When the reaction Me-amd* + H2O2* → HMe-amd* + OOH* on Cu(111) (HMe-amd: N,N'-dimethylacetamidine, Me-amd: N,N'-dimethylacetamidinate) is calculated with RPBE//rev-vdW-DF2 (remark: a lower minimum lies just before the saddle), the activation barrier from the separately adsorbed reactants is 0.34 eV. We ran LAK on r²SCAN geometries on SiGe:B (F-43m, N_B = 8.7×10²⁰ cm⁻³, 3.7% of Si sites) (ordered alloy, periodic array of neutral dopants, at the undoped r2SCAN lattice, no spin-orbit coupling) (remark: not checked against measurements) and found that its Fermi level below the valence band edge is 0.319 eV and its Fermi level below the conduction band edge is 1.414 eV. We ran HSE on nitrogen vacancy near the interface of silicon (001) with Si3N4 (2.1 Å into the amorphous Si3N4 from interface 1, at a site bonded to 3 Si) (remark: one site in one model) and found that its net spin moment (charge state +1) is 0.00 μB and its shortest distance across the vacancy, Si-Si (charge state +1) is 2.50 Å. We ran HSE06 ΔSCF on r²SCAN geometries on a Zn atom (neighbours O at 1.93, 2.09 and 2.12 Å; H at 1.62 Å; nearest metal Zn at 2.94 Å; 1.62 Å from the defect) at an O vacancy holding two H (charge 0; as two H on metals; the missing O was bonded to 1 In, 1 Ga and 2 Zn; nearest metals Ga at 1.9 Å, Zn at 2.1 Å, Zn at 2.1 Å, In at 2.4 Å and Zn at 3.3 Å) in amorphous mixed oxide of indium, gallium and zinc in the atomic proportions 2:1:3 (remark: not checked against measurements; a learned potential made the glass) and found that its core-level Zn 2p binding-energy shift (relative to its element's mean in the defect-free film) is 0.65 eV. When a C atom (bonded to H and 2 C) of gaseous 2,4-dimethyl-1,3-pentadiene (Hdmpd) (isolated molecule) is calculated with r²SCAN on r²SCAN+rVV10 geometries, the Bader charge of C (ground state) is -0.07 e and the Bader charge of C (with the core hole, counting its charge) is -1.22 e. When a Sn_Al center in α-aluminum oxide (charge +1, no free-carrier scattering, 1e20 defects/cm³, averaged over directions) is calculated with r²SCAN + T-matrix and Boltzmann transport (remark: this method missed its lab check on dopants that give free carriers), the lattice thermal conductivity at 300 K (with only the defect's mass change) is 30.2 W/(m K). When a single Mo atom adsorbed on the Ru(0001) surface at 1/4 ML Cl coverage is calculated with transition-state theory on PBEsol with r²SCAN+rVV10's prefactor (remark: not checked against measurements; it has partly or wholly broken a bond of the surface; probably depends on the cell's size; the added element's arrangement is assumed), the rate per path of hopping in the easiest direction (25 °C) is 9.4e-06 s⁻¹, the rate per path of hopping in the easiest direction (100 °C) is 0.034 s⁻¹, the rate per path of hopping in the easiest direction (250 °C) is 400 s⁻¹ and the rate per path of hopping in the easiest direction (400 °C) is 70000 s⁻¹. When an In atom (with a share of the trapped electrons; neighbours O at 2.11, 2.13 and 2.25 Å; nearest metal Zn at 2.76 Å; 2.4 Å from the defect) at interstitial H (charge -1; as a hydroxyl; nearest metals Zn at 2.2 Å, In at 2.4 Å, In at 2.6 Å, In at 2.7 Å and Ga at 3.0 Å) in amorphous mixed oxide of indium, gallium and zinc in the atomic proportions 3:1:2 is calculated with LAK ΔSCF on r²SCAN geometries (remark: not checked against measurements; a learned potential made the glass; metals trap two of the electrons, and in HSE06 such forms are almost never as stable as charge +1; without the cell's charged background, about 0.2 eV higher per unit of positive charge), the core-level In 3d binding-energy shift (relative to its element's mean in the defect-free film) is -0.63 eV. When the O atom (of those within 4 Å) whose 1s level changes most at an O vacancy (charge +2) in amorphous InZnO_x (In/Zn = 1/3) is calculated with HSE06 on r²SCAN geometries (remark: such values missed their lab check; a learned potential made the glass; some sites include a lasting rearrangement of the glass), the size of the quadrupole coupling C_Q of ¹⁷O (mean over the 3 sites where it's bonded to 4 Zn) is 3.47 MHz. We ran RPBE on r²SCAN geometries on a Zn_Ti center in TiSi2 (titanium disilicide) [Fddd] (remark: not checked against measurements) and found that its solution energy (against bulk Zn and bulk Ti) is 3.43 eV. When intact adsorbed HI on Si-terminated bare CoSi2(111) surface (outermost trilayer Si-Co-Si) (coverage 0.91 per nm²) is calculated with r²SCAN on r²SCAN+rVV10 geometries (remark: at best metastable, as a reacted form is lower), the work function with the adsorbate is 4.63 eV. When a single Rh atom inserted into an amorphous SiN:H network with 20 at.% H (charge +1, Fermi level at mid-gap, mean over cells' lowest sites) is calculated with PBEsol on r²SCAN geometries (remark: not checked against measurements; the glass is a bond-switching model; the glass settled further in some cells), the solution energy (against bulk Rh) is 1.61 eV and the solution energy (against a free Rh atom) is -5.06 eV. We ran rev-vdW-DF2//r²SCAN+rVV10 on bis(ethylcyclopentadienyl)ruthenium adsorbed on a full inhibitor layer of butanethiol (bound by BuSH + OH* → C4H9S* + H2O; 5.6 per nm²) on Cu native-oxide surrogate, Cu2O(100) with 5.6 bridging OH per square nanometer (1.43 nm² cell) (remark: not checked against measurements; crowded by its periodic images) and found that its molecular adsorption energy (negative if bound) is -0.48 eV. We ran ωB97M-V/SMD//B3LYP-D4 with no outer waters on the [Mg(NH3)(OH)(H2O)4]⁺ cation in water (octahedral, singlet) and found that its Wiberg bond order from Mg to ammonia is 0.11, its Wiberg bond order from Mg to hydroxide is 0.15 and its Wiberg bond order from Mg to water is 0.08. We ran r²SCAN+rVV10 on rev-vdW-DF2 geometries on an ordered monolayer of the amine C12H27N (R-NH2 → RNH2*, R = dodecyl) on clean Co(0001) single-crystal surface (3.81 molecules per nm², 1 per cell) (remark: this kind of calculation missed its lab check; such changes were mostly too negative) and found that its change in work function on coating is -2.66 eV. When wurtzite AlN with Mg on 25% of the cation sites and Hf on 25% of the cation sites (stress-free, one quasi-random Al24Mg12Hf12N48 cell) is calculated with r²SCAN+rVV10 (remark: this method missed its lab check), the optical permittivity perpendicular to c is 4.99 and the optical permittivity along c is 5.29. We ran ωB97M-V//ωB97X-D3(BJ) on an intermediate of the gas-phase oxidative addition Ru(acac)2(CO) + H2 → RuH2(acac)2(CO) (singlet, with both the old and the new bonds; acac: acetylacetonate) (remark: not checked against measurements) and found that its enthalpy at 298 K relative to the separated reactants is -55.2 kJ/mol. When an O atom (bonded to 3 Ga; 3.88 Å from the defect) at interstitial H (charge +1; as a hydroxyl; nearest metals Ga at 2.4 Å, Ga at 2.5 Å, Ga at 2.6 Å, Ga at 2.7 Å and Ga at 3.2 Å) in amorphous Ga2O3 is calculated with r²SCAN (remark: not checked against measurements; a learned potential made the glass; without the cell's charged background, about 0.2 eV higher per unit of positive charge; with the core hole its sign may differ), the initial-state O 1s binding-energy shift (relative to its element's mean in the defect-free film) is 0.25 eV and the initial-state O 1s binding-energy shift (relative to the same atom without the defect) is 0.07 eV. When interstitial Pd inside the layer in free-standing monolayer 2H-WSe2 is calculated with r²SCAN+rVV10 (remark: the same atoms are lower as another defect; not checked against measurements), the formation energy when neutral (from fcc Pd) is 5.42 eV. When migration of the Mo interstitial in 4H-silicon carbide (path: the lowest for long-range travel within one plane, charge +1) is calculated with r²SCAN (remark: a rival form or path lies close; not checked against measurements), the migration volume (positive if pressure raises the barrier) is 4.7 Å³. We ran r²SCAN+rVV10 on one H2O molecule on free-standing monolayer h-BN with a divacancy (in its physisorption well) (remark: the molecule can also react with the sheet) and found that its distance of its centre of mass from the sheet's mid-plane is 2.62 Å, its lateral distance of its centre of mass from the defect's centre is 0.13 Å, its angle between the line from the molecule's O to the mean of its H and the normal that points away from the sheet is 105 degrees, its Bader charge of the molecule is -0.01 e, its shortest distance from the molecule's H to the sheet's N is 2.28 Å and its shortest distance from the molecule's O to the sheet's B is 3.13 Å. When a nearest-neighbor H_i–N_Ge pair in diamond-cubic germanium (at the measured lattice, charge 0, C3v symmetry, atom: the defect's N, with 1 H and 3 Ge as neighbours) is calculated with r²SCAN, the single-atom (Einstein) wavenumber (stiffest axis, with all other atoms held) is 803 cm-1, the single-atom (Einstein) wavenumber (middle axis, with all other atoms held) is 419 cm-1 and the single-atom (Einstein) wavenumber (softest axis, with all other atoms held) is 418 cm-1. We ran r²SCAN on an O atom (bonded to 3 Ga; 3.04 Å from the defect) at an O vacancy holding two H (charge +2; as one H on metal and a hydroxyl; the missing O was bonded to 3 Ga; nearest metals Ga at 2.0 Å, Ga at 2.2 Å, Ga at 2.6 Å, Ga at 3.2 Å and Ga at 3.4 Å) in amorphous InGaO_x (In/Ga = 1/5) (remark: such values missed their lab check; a learned potential made the glass) and found that its quadrupole coupling C_Q of ¹⁷O is 5.30 MHz and its field-gradient asymmetry η is 0.38. When polar orthorhombic (Pca21) Hf0.5Zr0.5O2 with Y on 12.5% of the cation sites and compensating vacancies on 3.12% of the O sites ((001) film at +2% biaxial strain, one quasi-random Hf14Zr14Y4O62 cell) is calculated with r²SCAN+rVV10, the volume per cation site is 35.16 Å³, the mean polar displacement of the anions from their fluorite sites is 0.230 Å and the mean in-plane stress (positive if tensile) is 7.6 GPa. When an O atom (bonded to 1 In, 1 Ga and 1 Zn; 3.54 Å from the defect) at an O vacancy holding one H (charge -1; as H on metal; the missing O was bonded to 2 In and 1 Ga; nearest metals Ga at 1.6 Å, In at 1.9 Å, In at 2.3 Å, In at 3.2 Å and Zn at 3.3 Å) in amorphous mixed oxide of indium, gallium and zinc in the atomic proportions 1:2:1 is calculated with r²SCAN (remark: not checked against measurements; a learned potential made the glass; metals trap two of the electrons, and in HSE06 such forms are almost never as stable as charge +1; without the cell's charged background, about 0.2 eV higher per unit of positive charge; with the core hole its sign may differ), the initial-state O 1s binding-energy shift (relative to its element's mean in the defect-free film) is -0.39 eV and the initial-state O 1s binding-energy shift (relative to the same atom without the defect) is -0.01 eV. We ran B3LYP-D4/C-PCM on the intermediate in the aqueous cleavage of the Si-N bond of SiH(OH)2-NHSiH3 (a cluster model of silicon nitride) by HF with H3O⁺ (3 further explicit waters, etchant at 1 mol/L, its parts already together, associative path; at this point: adduct) and found that its Si-N distance (bond to the leaving group) is 2.013 Å, its Si-F distance (new bond) is 1.702 Å and its angle between the new bond and the bond to the leaving group is 180 degrees. We ran rev-vdW-DF2 on SiH2Cl2 adsorbed on W(110) (remark: some starts fell apart, so it may be short-lived) and found that its zero-point energy change on adsorption is -0.04 eV, its net Bader charge on the adsorbate is -0.80 e, its work function change on adsorption (one adsorbate per 1.14 nm²) is 0.12 eV and its highest harmonic wavenumber of the adsorbate is 1600 cm-1. When hydrogen interstitial in melt-quenched amorphous InGaZnO4 (3 K/ps) (charge +1, as a hydroxyl whose O is bonded to In at 2.12 Å, In at 2.14 Å, with the next O 1.81 Å from H) is calculated with r²SCAN (remark: a learned potential made the glass; this method's wavenumbers just missed their lab check), the harmonic O-H stretch wavenumber is 3406 cm-1, the O-H bond length is 0.980 Å and the Bader charge of H is 0.61 e. We ran B2GP-PLYP-D3(BJ)//ωB97X-D3(BJ) on the gas-phase DEA channel BH(NH3) + e⁻ → B(NH3)⁻ (as loosely bound fragments) + H (remark: not checked against measurements; a ground state's spin is unsure) and found that its thermochemical threshold energy at 0 K is -0.15 eV. When [Ti(C2H4NO2)(OH)3(H2O)] dissolved in water (distorted octahedral, singlet, ligand bound by 1 amine N and 1 carboxyl O; ligand, in any protonation state: glycinate) is calculated with ωB97M-V/SMD//B3LYP-D4 with no outer waters, the Wiberg bond order from Ti to the ligand's carboxyl O is 0.48, the Wiberg bond order from Ti to the ligand's amine N is 0.34, the lowest Wiberg bond order from Ti to hydroxide is 0.93, the highest Wiberg bond order from Ti to hydroxide is 0.98 and the Wiberg bond order from Ti to water is 0.22. We ran PBE0-D3(BJ)//ωB97X-D3(BJ) on the gas-phase dissociative electron attachment e⁻ + SiMe3(CH2tBu) → SiMe2(CH2tBu)⁻ + CH3 (remark: not checked against measurements) and found that its thermochemical threshold energy at 0 K is 2.87 eV. When Ce-alloyed polar Pca2₁ Hf0.5Zr0.5O2 with Ce on 6.25% of cation sites ((111) film at -3% biaxial strain, one quasi-random Hf15Zr15Ce2O64 cell, single domain, axis 1 the long one and 3 along the polarization as counted from fluorite) is calculated with r²SCAN+rVV10 (remark: not checked against measurements), the piezoelectric constant d33,f of a clamped film (along its normal) is -5.02 pm/V.